DFT (PBEsol) run on tetragonal Ag3 Al4 Ga1 Sr2 [P4̄m2] finished: formation energy = -0.30 eV per atom
DFT (r2SCAN) run on tetragonal Ag1 Ba1 Mg1 [P4/nmm], (100) face, 4.7 Å film finished: surface energy = 0.51 J/m²